polar orthorhombic (Pca21) Hf0.5Zr0.5O2 with Al on 3.12% of the cation sites and F on 1.56% of the anion sites, stress-free, one quasi-random Zr16Hf15AlO63F cell, uniform polarization reversal with the polar and spacer layers swapping roles | DFT (PBEsol) (remark: not checked against measurements; another path to the same state is lower) | switching barrier 85.3 meV per formula unit
polar Pca2₁ Hf₀.₅Zr₀.₅O₂ containing Ca on 3.12% of cation sites together with compensating O-site vacancies on 1.56% of O sites, (111) film at -1% biaxial strain, one quasi-random Zr16Hf15CaO63 cell, lowest unconstrained path found for polarization reversal in 32 formula units | DFT (r2SCAN) (remark: not checked against measurements) | switching barrier 40.4 meV per formula unit
magnesium- and silicon-codoped wurtzite GaN, with 12.5% and 12.5% of cation sites occupied, respectively, stress-free, one quasi-random Ga36Mg6Si6N48 cell, uniform polarization reversal through the layered hexagonal structure | DFT (r2SCAN) (remark: not checked against measurements) | switching barrier 432.4 meV per formula unit | energy of the reversed state relative to the start, with the dopants left in place 1.7 meV per formula unit | spontaneous polarization (half the charge switched along c) 134.1 μC/cm²
wurtzite Ga0.75Sc0.25N with La on 2.08% of the cation sites, stress-free, one quasi-random Ga35Sc12LaN48 cell, lowest unconstrained path found for polarization reversal in 48 formula units | HSE06 on r²SCAN+rVV10 geometries (remark: not checked against measurements) | switching barrier 87.7 meV per formula unit
orthorhombic Pca2₁ HfO₂, (101) film at +2% biaxial strain, lowest unconstrained path found for polarization reversal in 32 formula units | DFT-LDA (remark: not checked against measurements) | switching barrier 52.7 meV per formula unit
polar orthorhombic (Pca21) Hf0.5Zr0.5O2 with uncompensated vacancies on 3.12% of the O sites, stress-free, one quasi-random Hf16Zr16O62 cell, uniform polarization reversal through the tetragonal structure | r²SCAN+rVV10 (remark: not checked against measurements) | switching barrier 64.3 meV per formula unit | energy of the reversed state relative to the start, with the dopants left in place 0.8 meV per formula unit | spontaneous polarization (half the charge switched along c) 55.9 μC/cm²
Ce-alloyed polar Pca2₁ HfO₂ with Ce on 6.25% of cation sites, (111) film at +2% biaxial strain, one quasi-random Hf30Ce2O64 cell, uniform polarization reversal through the tetragonal structure | DFT-LDA (remark: not checked against measurements) | switching barrier 50.0 meV per formula unit | energy of the reversed state relative to the start, with the dopants left in place -2.9 meV per formula unit | spontaneous polarization (half the charge switched along c) 49.1 μC/cm²
Ti-alloyed polar Pca2₁ Hf₀.₅Zr₀.₅O₂ with Ti on 6.25% of cation sites, (001) film at +2% biaxial strain, one quasi-random Hf15Zr15Ti2O64 cell, lowest unconstrained path found for polarization reversal in 32 formula units | DFT-LDA (remark: not checked against measurements; the path passes a structure below both polar states; its saddle is one of uniform reversal) | switching barrier 10.8 meV per formula unit
Y/Mo co-substituted Pca2₁ ZrO₂ (Y on 12.5% of cation sites, Mo on 6.25% of cation sites), stress-free, one quasi-random Zr26Y4Mo2O64 cell, uniform polarization reversal with oxygen crossing the cation planes, through Pbcm | HSE06 on r²SCAN+rVV10 geometries (remark: not checked against measurements) | switching barrier 184.4 meV per formula unit
Y–Ga co-doped polar o-phase Hf₀.₅Zr₀.₅O₂ (Pca2_1) with Y on 3.12% and Ga on 3.12% of cation sites, compensated by vacancies on 1.56% of O sites, stress-free, one quasi-random Hf15Zr15YGaO63 cell, uniform polarization reversal with oxygen crossing the cation planes, through Pbcm | HSE06 on r²SCAN+rVV10 geometries (remark: not checked against measurements) | switching barrier 165.7 meV per formula unit
cation–anion codoped Pca2₁ Hf₀.₅Zr₀.₅O₂ (Ta on 3.12% of cation sites, N on 1.56% of anion sites), stress-free, one quasi-random Zr16Hf15TaO63N cell, uniform polarization reversal through the tetragonal structure | DFT-LDA (remark: not checked against measurements) | switching barrier 56.9 meV per formula unit | energy of the reversed state relative to the start, with the dopants left in place -0.5 meV per formula unit | spontaneous polarization (half the charge switched along c) 56.5 μC/cm²
polar Pca2₁ Hf₀.₅Zr₀.₅O₂ containing Mg on 3.12% of cation sites together with compensating O-site vacancies on 1.56% of O sites, (001) film at -1% biaxial strain, one quasi-random Zr16Hf15MgO63 cell, lowest unconstrained path found for polarization reversal in 32 formula units | DFT (PBEsol) (remark: not checked against measurements; the path passes a structure below both polar states) | switching barrier 30.6 meV per formula unit
Ce-alloyed polar Pca2₁ ZrO₂ with Ce on 6.25% of cation sites, (001) film at -3% biaxial strain, one quasi-random Zr30Ce2O64 cell, uniform polarization reversal through the tetragonal structure | HSE06 on r²SCAN+rVV10 geometries (remark: not checked against measurements) | switching barrier 31.6 meV per formula unit
wurtzite AlN with Sc on 33.3% of the cation sites, (0001) film at -1% biaxial strain, one quasi-random Al32Sc16N48 cell, uniform polarization reversal through the layered hexagonal structure | HSE06 on r²SCAN+rVV10 geometries (remark: not checked against measurements) | switching barrier 296.8 meV per formula unit
wurtzite Ga0.75Sc0.25N with B on 8.33% of the cation sites, stress-free, one quasi-random Ga32Sc12B4N48 cell, uniform polarization reversal through the layered hexagonal structure | HSE06 on r²SCAN+rVV10 geometries (remark: not checked against measurements) | switching barrier 261.4 meV per formula unit
polar orthorhombic (Pca21) ZrO2 with La on 6.25% of the cation sites and Ta on 6.25% of the cation sites, stress-free, one quasi-random Zr28La2Ta2O64 cell, uniform polarization reversal with the polar and spacer layers swapping roles | DFT (r2SCAN) (remark: not checked against measurements) | switching barrier 26.7 meV per formula unit | energy of the reversed state relative to the start, with the dopants left in place -3.5 meV per formula unit | spontaneous polarization (half the charge switched along c) 49.6 μC/cm²
wurtzite-type GaN with lanthanum substituted on 33.3% of the cation sites, (0001) film at +1% biaxial strain, one quasi-random Ga32La16N48 cell, uniform polarization reversal through the layered hexagonal structure | r²SCAN+rVV10 (remark: not checked against measurements) | switching barrier 301.5 meV per formula unit | energy of the reversed state relative to the start, with the dopants left in place 4.5 meV per formula unit | spontaneous polarization (half the charge switched along c) 106.4 μC/cm²
wurtzite-type Al₀.₈₃Sc₀.₁₇N with gadolinium substituted on 8.33% of the cation sites, stress-free, one quasi-random Al36Sc8Gd4N48 cell, lowest unconstrained path found for polarization reversal in 48 formula units | DFT-LDA (remark: not checked against measurements) | switching barrier 64.0 meV per formula unit
Ti-alloyed polar Pca2₁ ZrO₂ with Ti on 6.25% of cation sites, (111) film at +2% biaxial strain, one quasi-random Zr30Ti2O64 cell, uniform polarization reversal with the polar and spacer layers swapping roles | HSE06 on r²SCAN+rVV10 geometries (remark: not checked against measurements) | switching barrier 18.6 meV per formula unit
wurtzite-type GaN with scandium substituted on 50% of the cation sites, (0001) film at 0% biaxial strain, one quasi-random Ga24Sc24N48 cell, uniform polarization reversal through the layered hexagonal structure | r²SCAN+rVV10 (remark: not checked against measurements) | switching barrier 172.9 meV per formula unit | energy of the reversed state relative to the start, with the dopants left in place 1.8 meV per formula unit